fcc Pt(110) on monoclinic BiO2(100) by r²SCAN+rVV10 (remark: this method failed a lab check: work of separation) => work of separation 1.57 J/m²
hexagonal Zr5Al3C(10-10) on fcc Au(110) by r²SCAN+rVV10 => work of separation 3.70 J/m², shortest distance across 2.52 Å, contact potential -0.328 eV
fcc Pd(111) on rhombohedral LiRhO2(0001) by r²SCAN+rVV10 (remark: this method failed a lab check: work of separation) => work of separation 0.934 J/m²
rhombohedral InSe(0001) on α-Mg3Sb2(10-11) by r²SCAN+rVV10 => work of separation 0.288 J/m², shortest distance across 2.88 Å, interface dipole 0.203 eV
Al0.0625Ga0.9375As0.625P0.375–Al0.5Ga0.5As0.8125Sb0.1875 heterointerface grown on GaAs(001) by HSE06+SOC => electron barrier from the first layer into the second 0.0664 eV, hole barrier from the first layer into the second -0.228 eV, calculated first layer's gap 1.69 eV, calculated second layer's gap 1.52 eV
Ge0.34375Si0.65625–Ge0.09375Si0.90625 heterointerface grown on Si(001) by HSE06+SOC => electron barrier from the first layer into the second -0.0876 eV, hole barrier from the first layer into the second 0.258 eV, calculated first layer's gap 0.875 eV, calculated second layer's gap 1.05 eV
tetragonal Mo5Si3(110) on cubic Ar(100) by r²SCAN+rVV10 => shortest distance across 2.97 Å, interface dipole 1.01 eV
monoclinic Cu2SiS3(010) on orthorhombic Gd3NbO7(100) by r²SCAN+rVV10 => work of separation 1.69 J/m², shortest distance across 1.63 Å, interface dipole 3.27 eV
rhombohedral MoS2(0001) contacted by tetragonal WSi2(001), fit 2 by r²SCAN+rVV10 with HSE06 band edges (remark: this method failed a lab check: a barrier's change between two metals on one substrate) => electron barrier 0.592 eV, hole barrier 0.818 eV
C2/c V2Se9(110) on F-43m AlAs(110) by r²SCAN+rVV10 => work of separation 0.528 J/m², shortest distance across 2.39 Å, interface dipole -0.212 eV
rhombohedral RbLaO2(0001) on tetragonal HfO2(101) by r²SCAN+rVV10 => work of separation 0.250 J/m², shortest distance across 3.31 Å, interface dipole -0.804 eV
P213 PdGa(111) on P63/mmc MoSe2(0001) by r²SCAN+rVV10 => shortest distance across 2.60 Å, interface dipole 0.252 eV
cubic PbSe(100)/cubic SrSe(100) heterojunction by r²SCAN+rVV10 with HSE06 band edges => valence offset (film less substrate) 1.33 eV, conduction offset (film less substrate) -1.30 eV
α2-Ti3Al(0001) on bcc W(111), fit 4 by r²SCAN+rVV10 => work of separation 4.91 J/m², shortest distance across 2.46 Å, contact potential -0.0360 eV
tetragonal Hf3Si2(100) on orthorhombic Ni2Ge(100) by r²SCAN+rVV10 => work of separation 4.67 J/m², shortest distance across 2.32 Å, contact potential -1.44 eV
Fm-3m ThO2(111) on F-43m GaAs(111)B, fit 2 by r²SCAN+rVV10 => work of separation 0.971 J/m², shortest distance across 1.81 Å, interface dipole -0.809 eV
Zr0.8Al0.2O1.9 deposited on 4H-SiC by r²SCAN with hybrid band edges (remark: a learned potential made the glass) => hole barrier 2.13 eV
cubic GaP(111)B on rhombohedral RbHoS2(0001) by r²SCAN+rVV10 => work of separation 0.672 J/m², shortest distance across 2.35 Å, interface dipole 4.25 eV
ZnTe0.5S0.5–Hg0.0625Zn0.9375S0.8125Te0.1875 heterointerface grown on GaAs(001) by HSE06+SOC => electron barrier from the first layer into the second -0.447 eV, hole barrier from the first layer into the second 0.469 eV, calculated first layer's gap 2.15 eV, calculated second layer's gap 2.18 eV
GaAs0.25Sb0.75/Al0.4375Ga0.5625As0.4375Sb0.5625 on GaSb(001) by HSE06+SOC => electron barrier from the first layer into the second 0.291 eV, hole barrier from the first layer into the second 0.248 eV, calculated first layer's gap 0.325 eV, calculated second layer's gap 0.864 eV
tetragonal ZnF2(100)/hexagonal MoTe2(0001) heterojunction by r²SCAN+rVV10 with HSE06 band edges => valence offset (film less substrate) -5.12 eV, conduction offset (film less substrate) -0.172 eV
Ir3Sn on amorphous HfO2 by DFT-r2SCAN (remark: a learned potential made the glass; this method failed a lab check: effective work function on HfO₂) => effective work function 4.49 eV
Fm-3m Pb(100) on Fm-3m NiSi2(110) by r²SCAN+rVV10 => work of separation 1.31 J/m², shortest distance across 2.76 Å, contact potential -0.895 eV
WS2/HgI2 bilayer by r²SCAN+rVV10 with HSE06 band edges => electron barrier from the lower sheet into the upper 0.0786 eV